DFT results

PBEsol predicts that BaMnO3 (R3m) (+3% biaxial strain in the (0001) plane) has a net moment of 0.20 μB per atom.